| formula | space group | method | computed band gap Eg [eV] |
|---|---|---|---|
| SrFe2O4 | Cmcm | r2SCAN meta-GGA | 1.2 |
| Li2InGaS4 (lithium indium gallium sulfide) | No. 7 | HSE06 hybrid DFT | 3.7 |